Relaxed structures from a DFT study of NiCp2 adsorbed on Ni/Si-terminated NiSi(111) precovered with 5.2 CH3 per nm²

They can include metastable forms and reference structures, such as a clean host or a free molecule. Learned potentials proposed many of the starting structures, and made any amorphous part.

A slab (C18H34Ni57Si64, net moment 1.9 μB), relaxed in rev-vdW-DF2 with the first 68 atoms held:
173
Lattice="12.7812 0 0 -2.3901 12.0786 0 0 0 30" pbc="T T F"
Si 12.391 1.375 6
Si 5.402 4.395 6
Si 11.195 7.415 6
Si 4.207 10.434 6
Ni 7.761 0.351 6.214
Ni 0.773 3.371 6.214
Ni 6.566 6.391 6.214
Ni -0.422 9.41 6.214
Si 2.795 2.331 6.349
Si 8.588 5.351 6.349
Si 1.6 8.37 6.349
Si 7.393 11.39 6.349
Si 8.068 2.721 6.425
Si 1.08 5.741 6.425
Si 6.873 8.76 6.425
Si -0.115 11.78 6.425
Ni 10.09 1.681 6.56
Ni 3.102 4.701 6.56
Ni 8.895 7.721 6.56
Ni 1.907 10.74 6.56
Si 5.46 0.657 6.774
Si 11.253 3.677 6.774
Si 4.265 6.697 6.774
Si 10.058 9.716 6.774
Ni 4.741 2.824 7.511
Ni 10.534 5.844 7.511
Ni 3.546 8.863 7.511
Ni 9.339 11.883 7.511
Ni 1.213 1.257 7.78
Ni 7.007 4.277 7.78
Ni 0.018 7.296 7.78
Ni 5.811 10.316 7.78
Si 7.483 0.404 8.517
Si 0.494 3.424 8.517
Si 6.288 6.443 8.517
Si -0.701 9.463 8.517
Ni 8.646 2.4 8.731
Ni 1.658 5.42 8.731
Ni 7.451 8.439 8.731
Ni 0.463 11.459 8.731
Si 10.668 1.36 8.866
Si 3.16 1.75 8.942
Si 3.68 4.379 8.866
Si 8.953 4.77 8.942
Si 9.473 7.399 8.866
Si 1.965 7.789 8.942
Si 2.485 10.419 8.866
Si 7.758 10.809 8.942
Ni 5.182 0.71 9.077
Ni 10.975 3.73 9.077
Ni 3.987 6.749 9.077
Ni 9.78 9.769 9.077
Si 6.345 2.706 9.291
Si -0.643 5.725 9.291
Si 5.15 8.745 9.291
Si -1.838 11.765 9.291
Ni -0.167 1.853 10.028
Ni 5.627 4.873 10.028
Ni -1.362 7.892 10.028
Ni 4.432 10.912 10.028
Ni 9.087 0.286 10.296
Ni 2.099 3.305 10.296
Ni 7.892 6.325 10.296
Ni 0.903 9.345 10.296
Si 8.368 2.453 11.033
Si 1.38 5.472 11.033
Si 7.173 8.492 11.033
Si 0.185 11.512 11.033
Ni 3.731 1.449 11.242
Ni 9.525 4.467 11.238
Ni 2.538 7.488 11.237
Ni 8.332 10.505 11.236
Si 5.752 0.372 11.449
Si 11.545 3.389 11.449
Si 4.56 6.411 11.448
Si 11.024 0.799 11.456
Ni 6.052 2.729 11.534
Si 4.036 3.819 11.457
Ni -0.937 5.746 11.53
Si 9.828 6.839 11.456
Ni 4.859 8.767 11.53
Si 10.351 9.429 11.451
Si 2.841 9.86 11.451
Ni -2.13 11.786 11.533
Si 0.244 7.751 11.749
Si 6.042 10.769 11.747
Si 1.441 1.712 11.755
Si 7.235 4.731 11.752
Ni 7.645 0.907 12.707
Ni 0.654 3.93 12.706
Ni 6.452 6.947 12.706
Ni -0.541 9.97 12.71
Ni 2.967 5.377 12.846
Ni 9.955 2.356 12.853
Ni 8.761 8.394 12.856
Ni 1.77 11.414 12.852
Ni 11.556 0.435 13.636
Si 3.375 1.398 13.617
Ni 4.562 3.453 13.641
Si 9.168 4.414 13.609
Ni 10.357 6.471 13.634
Si 2.172 7.431 13.602
Ni 3.369 9.483 13.626
Si 7.982 10.455 13.609
Si 6.62 2.554 13.827
Si -0.369 5.577 13.822
Si 5.427 8.591 13.826
Si -1.559 11.62 13.828
Ni 1.061 1.723 13.916
Ni 6.851 4.735 13.912
Ni -0.14 7.757 13.908
Ni 5.665 10.77 13.904
Si 11.807 2.752 14.197
Si 4.824 5.778 14.181
Si 10.613 8.791 14.195
Si 3.634 11.798 14.171
Si 9.354 0.625 14.312
Si 2.358 3.662 14.314
Si 8.158 6.664 14.32
Si 1.17 9.685 14.312
C 5.762 0.213 16.011
C 11.509 3.266 16.032
C 4.522 6.317 16.005
C 10.335 9.302 16.033
H 3.53 6.77 16.139
H 4.722 0.507 16.204
C 9.174 0.843 16.198
H 10.448 3.488 16.211
C 2.143 3.943 16.186
C 7.987 6.869 16.207
H 9.285 9.573 16.216
C 0.988 9.901 16.198
H 6.409 1.05 16.301
H -0.689 4.153 16.315
H -1.819 10.154 16.325
H 8.721 1.817 16.442
H 1.793 4.969 16.385
H 5.279 7.034 16.35
H 0.536 10.874 16.446
H 7.536 7.84 16.465
H 8.544 0.044 16.617
H 1.411 3.237 16.602
H 4.591 5.417 16.633
H 7.366 6.066 16.631
H 0.356 9.106 16.62
H 3.624 11.425 16.644
H 10.164 0.785 16.671
H 11.812 2.429 16.682
H 3.101 3.788 16.702
H 8.982 6.809 16.67
H 10.597 8.445 16.674
H 1.98 9.838 16.667
H 5.8 3.373 17.127
H 2.862 1.302 17.399
C 5.916 3.353 18.21
C 2.983 1.269 18.48
H 7.212 1.548 18.54
H 1.918 11.564 18.787
H 4.702 5.117 18.894
C 6.664 2.39 18.954
C 5.339 4.271 19.14
C 3.745 0.311 19.213
H 1.803 3.051 19.163
C 2.421 2.192 19.412
Ni 4.582 2.282 19.539
C 6.548 2.713 20.338
C 5.729 3.874 20.454
C 3.652 0.64 20.598
C 2.834 1.803 20.721
H 6.994 2.159 21.161
H 4.134 0.108 21.414
H 5.438 4.363 21.38
H 2.583 2.313 21.647

A slab (C18H34Ni57Si64, net moment 1.9 μB), relaxed in rev-vdW-DF2 with the first 68 atoms held:
173
Lattice="12.7812 0 0 -2.3901 12.0786 0 0 0 30" pbc="T T F"
Si 12.391 1.375 6
Si 5.402 4.395 6
Si 11.195 7.415 6
Si 4.207 10.434 6
Ni 7.761 0.351 6.214
Ni 0.773 3.371 6.214
Ni 6.566 6.391 6.214
Ni -0.422 9.41 6.214
Si 2.795 2.331 6.349
Si 8.588 5.351 6.349
Si 1.6 8.37 6.349
Si 7.393 11.39 6.349
Si 8.068 2.721 6.425
Si 1.08 5.741 6.425
Si 6.873 8.76 6.425
Si -0.115 11.78 6.425
Ni 10.09 1.681 6.56
Ni 3.102 4.701 6.56
Ni 8.895 7.721 6.56
Ni 1.907 10.74 6.56
Si 5.46 0.657 6.774
Si 11.253 3.677 6.774
Si 4.265 6.697 6.774
Si 10.058 9.716 6.774
Ni 4.741 2.824 7.511
Ni 10.534 5.844 7.511
Ni 3.546 8.863 7.511
Ni 9.339 11.883 7.511
Ni 1.213 1.257 7.78
Ni 7.007 4.277 7.78
Ni 0.018 7.296 7.78
Ni 5.811 10.316 7.78
Si 7.483 0.404 8.517
Si 0.494 3.424 8.517
Si 6.288 6.443 8.517
Si -0.701 9.463 8.517
Ni 8.646 2.4 8.731
Ni 1.658 5.42 8.731
Ni 7.451 8.439 8.731
Ni 0.463 11.459 8.731
Si 10.668 1.36 8.866
Si 3.16 1.75 8.942
Si 3.68 4.379 8.866
Si 8.953 4.77 8.942
Si 9.473 7.399 8.866
Si 1.965 7.789 8.942
Si 2.485 10.419 8.866
Si 7.758 10.809 8.942
Ni 5.182 0.71 9.077
Ni 10.975 3.73 9.077
Ni 3.987 6.749 9.077
Ni 9.78 9.769 9.077
Si 6.345 2.706 9.291
Si -0.643 5.725 9.291
Si 5.15 8.745 9.291
Si -1.838 11.765 9.291
Ni -0.167 1.853 10.028
Ni 5.627 4.873 10.028
Ni -1.362 7.892 10.028
Ni 4.432 10.912 10.028
Ni 9.087 0.286 10.296
Ni 2.099 3.305 10.296
Ni 7.892 6.325 10.296
Ni 0.903 9.345 10.296
Si 8.368 2.453 11.033
Si 1.38 5.472 11.033
Si 7.173 8.492 11.033
Si 0.185 11.512 11.033
Ni 3.732 1.448 11.243
Ni 9.525 4.468 11.238
Ni 2.538 7.487 11.235
Ni 8.331 10.506 11.238
Si 11.544 3.389 11.449
Si 4.559 6.411 11.447
Si 5.753 0.37 11.452
Si 11.024 0.799 11.457
Ni 6.052 2.727 11.533
Si 4.036 3.819 11.455
Ni -0.936 5.746 11.529
Si 9.829 6.84 11.451
Ni 4.857 8.767 11.531
Si 10.352 9.431 11.45
Si 2.84 9.86 11.456
Ni -2.131 11.787 11.533
Si 0.247 7.75 11.748
Si 1.443 1.71 11.751
Si 7.233 4.731 11.75
Si 6.04 10.77 11.751
Ni 7.643 0.909 12.712
Ni 0.656 3.929 12.7
Ni 6.449 6.948 12.708
Ni -0.537 9.966 12.71
Ni 2.969 5.377 12.847
Ni 9.954 2.354 12.853
Ni 8.759 8.393 12.851
Ni 1.771 11.415 12.859
Ni 11.556 0.433 13.639
Si 3.372 1.397 13.619
Ni 4.559 3.453 13.638
Si 9.161 4.411 13.605
Ni 10.355 6.464 13.626
Si 2.185 7.434 13.604
Ni 3.372 9.491 13.632
Si 7.978 10.455 13.61
Si 6.614 2.554 13.828
Si -0.371 5.571 13.821
Si 5.428 8.596 13.824
Si -1.558 11.616 13.824
Ni 1.057 1.72 13.911
Ni 6.848 4.736 13.908
Ni -0.132 7.75 13.906
Ni 5.662 10.776 13.91
Si 11.809 2.755 14.191
Si 4.82 5.774 14.191
Si 10.617 8.78 14.181
Si 3.63 11.806 14.193
Si 9.355 0.629 14.318
Si 2.356 3.658 14.312
Si 8.157 6.665 14.314
Si 1.172 9.681 14.319
C 5.737 0.22 16.035
C 11.497 3.291 16.017
C 4.548 6.297 16.026
C 10.348 9.278 16.018
H 4.675 0.435 16.22
C 9.173 0.851 16.205
H 10.459 3.624 16.161
C 2.152 3.966 16.182
H 3.509 6.607 16.206
C 7.98 6.883 16.199
H 9.317 9.613 16.198
C 0.999 9.864 16.206
H 6.323 1.102 16.326
H -0.619 4.108 16.328
H 5.204 7.128 16.316
H -1.753 10.083 16.326
H 8.747 1.837 16.448
H 1.748 4.976 16.358
H 7.562 7.871 16.448
H 0.542 10.827 16.483
H 8.519 0.073 16.625
H 1.47 3.234 16.635
H 7.322 6.107 16.618
H 10.554 8.399 16.65
H 0.378 9.054 16.616
H 10.161 0.764 16.68
H 0.711 0.977 16.737
H 11.686 2.426 16.672
H 3.127 3.886 16.683
H 4.781 5.434 16.671
H 8.968 6.787 16.671
H 1.995 9.801 16.669
H 3.651 11.452 16.672
C 1.123 0.581 17.665
H 3.145 1.552 17.776
C 2.413 0.871 18.203
H 9.868 11.329 18.413
C -1.914 11.739 18.543
H 0.876 4.312 18.901
H 11.275 3.04 19.001
C 2.564 0.127 19.411
Ni 0.887 1.493 19.611
C -1.024 11.458 19.621
C 12.072 2.959 19.735
C 0.548 3.632 19.683
H 3.432 0.142 20.065
H -1.228 10.802 20.464
C 1.309 3.234 20.822
C 12.057 2.145 20.906
H 2.317 3.562 21.062
H 11.244 1.495 21.22
C 0.522 2.314 21.578
H 0.826 1.817 22.496

A slab (C18H34Ni57Si64, net moment 1.9 μB), relaxed in rev-vdW-DF2 with the first 68 atoms held:
173
Lattice="12.7812 0 0 -2.3901 12.0786 0 0 0 30" pbc="T T F"
Si 12.391 1.375 6
Si 5.402 4.395 6
Si 11.195 7.415 6
Si 4.207 10.434 6
Ni 7.761 0.351 6.214
Ni 0.773 3.371 6.214
Ni 6.566 6.391 6.214
Ni -0.422 9.41 6.214
Si 2.795 2.331 6.349
Si 8.588 5.351 6.349
Si 1.6 8.37 6.349
Si 7.393 11.39 6.349
Si 8.068 2.721 6.425
Si 1.08 5.741 6.425
Si 6.873 8.76 6.425
Si -0.115 11.78 6.425
Ni 10.09 1.681 6.56
Ni 3.102 4.701 6.56
Ni 8.895 7.721 6.56
Ni 1.907 10.74 6.56
Si 5.46 0.657 6.774
Si 11.253 3.677 6.774
Si 4.265 6.697 6.774
Si 10.058 9.716 6.774
Ni 4.741 2.824 7.511
Ni 10.534 5.844 7.511
Ni 3.546 8.863 7.511
Ni 9.339 11.883 7.511
Ni 1.213 1.257 7.78
Ni 7.007 4.277 7.78
Ni 0.018 7.296 7.78
Ni 5.811 10.316 7.78
Si 7.483 0.404 8.517
Si 0.494 3.424 8.517
Si 6.288 6.443 8.517
Si -0.701 9.463 8.517
Ni 8.646 2.4 8.731
Ni 1.658 5.42 8.731
Ni 7.451 8.439 8.731
Ni 0.463 11.459 8.731
Si 10.668 1.36 8.866
Si 3.16 1.75 8.942
Si 3.68 4.379 8.866
Si 8.953 4.77 8.942
Si 9.473 7.399 8.866
Si 1.965 7.789 8.942
Si 2.485 10.419 8.866
Si 7.758 10.809 8.942
Ni 5.182 0.71 9.077
Ni 10.975 3.73 9.077
Ni 3.987 6.749 9.077
Ni 9.78 9.769 9.077
Si 6.345 2.706 9.291
Si -0.643 5.725 9.291
Si 5.15 8.745 9.291
Si -1.838 11.765 9.291
Ni -0.167 1.853 10.028
Ni 5.627 4.873 10.028
Ni -1.362 7.892 10.028
Ni 4.432 10.912 10.028
Ni 9.087 0.286 10.296
Ni 2.099 3.305 10.296
Ni 7.892 6.325 10.296
Ni 0.903 9.345 10.296
Si 8.368 2.453 11.033
Si 1.38 5.472 11.033
Si 7.173 8.492 11.033
Si 0.185 11.512 11.033
Ni 3.731 1.448 11.242
Ni 9.526 4.468 11.239
Ni 2.539 7.486 11.232
Ni 8.33 10.507 11.241
Si 5.751 0.371 11.449
Si 4.561 6.412 11.447
Si 9.829 6.84 11.449
Si 10.351 9.431 11.449
Si 11.024 0.798 11.458
Ni 6.051 2.727 11.532
Si 11.544 3.387 11.451
Si 4.036 3.82 11.454
Ni -0.936 5.744 11.527
Ni 4.858 8.767 11.531
Si 2.841 9.86 11.455
Ni -2.13 11.788 11.537
Si 7.233 4.731 11.75
Si 0.248 7.748 11.744
Si 1.441 1.712 11.757
Si 6.04 10.771 11.753
Ni 7.641 0.91 12.708
Ni 0.657 3.926 12.701
Ni 6.45 6.949 12.709
Ni -0.54 9.967 12.711
Ni 2.97 5.378 12.844
Ni 9.954 2.353 12.851
Ni 8.759 8.393 12.854
Ni 1.772 11.417 12.857
Ni 11.549 0.435 13.645
Si 3.374 1.4 13.617
Ni 4.557 3.456 13.636
Si 9.161 4.407 13.607
Ni 10.358 6.457 13.62
Si 2.189 7.435 13.6
Ni 3.377 9.493 13.63
Si 7.975 10.456 13.615
Si 6.609 2.552 13.826
Si -0.363 5.572 13.817
Si 5.434 8.599 13.824
Si -1.57 11.61 13.836
Ni 1.059 1.717 13.919
Ni 6.848 4.733 13.908
Ni -0.129 7.75 13.901
Ni 5.659 10.78 13.913
Si 11.807 2.753 14.199
Si 4.821 5.775 14.189
Si 10.62 8.773 14.173
Si 3.626 11.811 14.197
Si 9.346 0.636 14.32
Si 2.355 3.663 14.314
Si 8.161 6.659 14.313
Si 1.177 9.679 14.305
C 5.725 0.227 16.04
C 11.499 3.305 16.02
C 4.545 6.303 16.022
C 10.367 9.224 16.025
H 4.663 0.447 16.223
C 9.137 0.89 16.197
H 10.439 3.548 16.18
C 2.155 3.967 16.181
H 3.519 6.658 16.19
C 7.984 6.864 16.2
H 9.348 9.586 16.222
C 1.02 9.85 16.197
H 6.311 1.108 16.332
H -0.689 4.188 16.294
H 5.234 7.102 16.323
H 8.611 1.835 16.405
H 1.854 5.009 16.372
H -1.699 9.988 16.355
H 7.592 7.859 16.46
H 0.524 10.789 16.485
H 8.559 0.063 16.635
H 1.397 3.301 16.612
H 7.307 6.101 16.609
H 10.539 8.313 16.621
H 0.442 9.008 16.607
H 2.024 9.826 16.646
H 10.121 0.924 16.683
H 11.783 2.478 16.69
H 3.112 3.776 16.689
H 4.73 5.427 16.665
H 8.968 6.735 16.672
H 3.64 11.461 16.679
H 1.837 0.791 17.026
H 9.811 11.687 17.2
C 1.12 0.924 17.835
C 12.62 0.302 17.924
H -0.978 9.054 18.724
C 1.284 1.76 18.981
C 11.994 0.75 19.125
H 1.241 10.544 19.129
H 2.157 2.367 19.209
H 11.013 0.448 19.483
C -0.788 9.698 19.578
Ni -1.337 11.79 19.621
C 0.105 1.653 19.777
C 0.382 10.485 19.793
H -0.075 2.158 20.723
C -1.68 9.927 20.667
H 10.116 9.484 20.789
C 0.213 11.2 21.016
H 0.923 11.9 21.449
C -1.061 10.857 21.556
H -1.493 11.247 22.474

A slab (C18H34Ni57Si64, net moment 1.9 μB), relaxed in rev-vdW-DF2 with the first 68 atoms held:
173
Lattice="12.7812 0 0 -2.3901 12.0786 0 0 0 30" pbc="T T F"
Si 12.391 1.375 6
Si 5.402 4.395 6
Si 11.195 7.415 6
Si 4.207 10.434 6
Ni 7.761 0.351 6.214
Ni 0.773 3.371 6.214
Ni 6.566 6.391 6.214
Ni -0.422 9.41 6.214
Si 2.795 2.331 6.349
Si 8.588 5.351 6.349
Si 1.6 8.37 6.349
Si 7.393 11.39 6.349
Si 8.068 2.721 6.425
Si 1.08 5.741 6.425
Si 6.873 8.76 6.425
Si -0.115 11.78 6.425
Ni 10.09 1.681 6.56
Ni 3.102 4.701 6.56
Ni 8.895 7.721 6.56
Ni 1.907 10.74 6.56
Si 5.46 0.657 6.774
Si 11.253 3.677 6.774
Si 4.265 6.697 6.774
Si 10.058 9.716 6.774
Ni 4.741 2.824 7.511
Ni 10.534 5.844 7.511
Ni 3.546 8.863 7.511
Ni 9.339 11.883 7.511
Ni 1.213 1.257 7.78
Ni 7.007 4.277 7.78
Ni 0.018 7.296 7.78
Ni 5.811 10.316 7.78
Si 7.483 0.404 8.517
Si 0.494 3.424 8.517
Si 6.288 6.443 8.517
Si -0.701 9.463 8.517
Ni 8.646 2.4 8.731
Ni 1.658 5.42 8.731
Ni 7.451 8.439 8.731
Ni 0.463 11.459 8.731
Si 10.668 1.36 8.866
Si 3.16 1.75 8.942
Si 3.68 4.379 8.866
Si 8.953 4.77 8.942
Si 9.473 7.399 8.866
Si 1.965 7.789 8.942
Si 2.485 10.419 8.866
Si 7.758 10.809 8.942
Ni 5.182 0.71 9.077
Ni 10.975 3.73 9.077
Ni 3.987 6.749 9.077
Ni 9.78 9.769 9.077
Si 6.345 2.706 9.291
Si -0.643 5.725 9.291
Si 5.15 8.745 9.291
Si -1.838 11.765 9.291
Ni -0.167 1.853 10.028
Ni 5.627 4.873 10.028
Ni -1.362 7.892 10.028
Ni 4.432 10.912 10.028
Ni 9.087 0.286 10.296
Ni 2.099 3.305 10.296
Ni 7.892 6.325 10.296
Ni 0.903 9.345 10.296
Si 8.368 2.453 11.033
Si 1.38 5.472 11.033
Si 7.173 8.492 11.033
Si 0.185 11.512 11.033
Ni 3.732 1.448 11.238
Ni 9.526 4.467 11.235
Ni 2.537 7.487 11.238
Ni 8.331 10.507 11.242
Si 5.751 0.369 11.449
Si 11.547 3.391 11.448
Si 11.024 0.8 11.455
Ni 6.052 2.727 11.529
Si 4.036 3.82 11.451
Ni -0.936 5.747 11.531
Si 4.558 6.411 11.45
Si 9.828 6.84 11.456
Ni 4.857 8.767 11.533
Si 10.351 9.429 11.452
Si 2.841 9.857 11.456
Ni -2.132 11.785 11.533
Si 1.44 1.711 11.75
Si 7.235 4.73 11.748
Si 0.247 7.751 11.752
Si 6.041 10.769 11.751
Ni 7.644 0.909 12.701
Ni 0.655 3.929 12.708
Ni 6.45 6.946 12.71
Ni -0.541 9.969 12.712
Ni 9.956 2.357 12.849
Ni 2.966 5.374 12.851
Ni 8.759 8.395 12.858
Ni 1.771 11.413 12.852
Ni 11.547 0.433 13.637
Si 3.367 1.391 13.604
Ni 4.562 3.443 13.625
Si 9.173 4.416 13.605
Ni 10.36 6.473 13.634
Si 2.184 7.435 13.611
Ni 3.371 9.492 13.639
Si 7.97 10.455 13.617
Si 6.62 2.552 13.822
Si -0.365 5.578 13.824
Si 5.428 8.595 13.825
Si -1.569 11.614 13.828
Ni 1.055 1.716 13.908
Ni 6.856 4.731 13.906
Ni -0.133 7.758 13.911
Ni 5.654 10.778 13.911
Si 11.808 2.754 14.191
Si 4.824 5.759 14.181
Si 10.616 8.788 14.195
Si 3.626 11.814 14.188
Si 9.345 0.635 14.313
Si 2.365 3.645 14.314
Si 8.159 6.664 14.319
Si 1.17 9.689 14.318
C 5.702 0.28 16.012
C 11.534 3.276 16.027
C 4.554 6.252 16.019
C 10.329 9.286 16.035
H 4.67 0.632 16.149
C 9.152 0.928 16.187
H 10.496 3.59 16.205
C 2.186 3.859 16.199
H 3.518 6.573 16.2
C 7.981 6.852 16.206
H 9.269 9.513 16.216
C 0.989 9.917 16.204
H 6.381 1.085 16.325
H -0.588 4.104 16.318
H 5.222 7.065 16.328
H -1.859 10.163 16.327
H 8.764 1.941 16.378
H 1.764 4.845 16.449
H 0.565 10.905 16.445
H 7.518 7.813 16.477
H 8.464 0.199 16.636
H 1.532 3.081 16.616
H 4.771 5.375 16.649
H 7.363 6.041 16.617
H 0.333 9.142 16.627
H 10.13 0.828 16.681
H 11.763 2.412 16.671
H 3.175 3.767 16.671
H 8.976 6.795 16.672
H 10.623 8.438 16.675
H 1.977 9.831 16.68
H 5.286 10.071 16.711
H 3.482 11.492 16.669
C 5.61 9.649 17.661
H 7.673 10.5 17.915
H 3.844 8.411 18.283
C 6.876 9.86 18.286
C 4.854 8.762 18.484
H 7.726 1.287 18.848
H 5.321 0.058 18.955
C 6.902 9.101 19.494
C 7.382 0.624 19.638
C 5.652 8.422 19.616
Ni 5.296 10.557 19.6
C 3.724 12.052 19.695
H 7.723 9.061 20.205
H 5.355 7.773 20.436
C 8.131 0.23 20.787
C 3.688 11.257 20.878
H 9.143 0.544 21.026
H 2.864 10.625 21.198
C 4.935 11.415 21.553
H 5.227 10.926 22.479
